DFT results

Se4 Sn1 Zr1 in Cmc2_1 was studied in r2SCAN+D3(BJ) (remark: doubtful), where its electron band mass equals 0.52 mₑ.
As1 O8 Sb1 Sr1 Zr1 in Cm was studied in DFT (PBEsol), where its electron band mass equals 0.61 mₑ.
Within HSE12s, the (10-11) face of Ca5 Pb3 in P6_3/mcm (5.2 Å thick layer) (remark: doubtful: it includes the strain energy of another functional's geometry) is found to have a surface energy γ of 0.58 J m-2.
Se1 Sn2 Te1 in Pmm2 was studied in r2SCAN meta-GGA, where its lattice parameter along the a axis equals 4.354 angstrom, its cell length b equals 6.208 angstrom, its c-axis lattice parameter equals 4.526 angstrom, its volumetric mass density equals 6.027 g/cc, its nearest-neighbor distance averaged over all atoms equals 2.944 angstrom and its average distance from Sn to its 6 nearest neighbors equals 3.138 angstrom.
Within DFT (PBEsol), neutral oxygen in an interstitial position in Ag2 Ba1 F8 in I422 (33-atom cell, chemical potentials of the pure elements) is found to have a defect formation energy of 1.53 eV.
A (11-20) film of HfAgZn (about 9 Å thick) was studied in HSE06 hybrid DFT, where its theoretical energy gap equals 0.00 eV.
An indium atom occupying a gold lattice site (site 2 of 3) in Ag1 Al3 Au4 Ca2 in C222 (on 1 of 12 sublattice sites) was studied in r2SCAN+SOC, where its electronic density of states near the Fermi level (within about 0.4 eV) equals 0.392 states/eV per atom.
A bromine atom occupying a sulfur lattice site (site 1 of 2) in Pt2 S2 Se1 Te1 in P2_1/m (on 1 of 8 sublattice sites) was studied in SOGGA (remark: doubtful: it includes the strain energy of another functional's geometry), where its substitution energy equals 0.49 eV.
Sb substituting for Bi in Ca2BiO4 in I41/amd (1 in 4) was studied in HSE06 hybrid DFT, where its electronic density of states near the Fermi level (within about 0.4 eV) equals 0.188 states/eV per atom.
Within r2SCAN meta-GGA, Ag2 Se4 Tl2 U1 in C2/m is found to have a net magnetization of 0.22 Bohr magnetons per atom.
The (010) face of Br1 H1 K2 O1 in P2_1/m (6.3 Å thick layer) was studied in HISS, where its theoretical energy gap equals 5.04 eV.
Within OFR2, the (100) face of Pd1 Sn2 Sr1 Zn1 in P4/nmm (9.1 Å thick layer) (remark: doubtful: it includes the strain energy of another functional's geometry) is found to have a surface energy γ of 0.86 J m-2.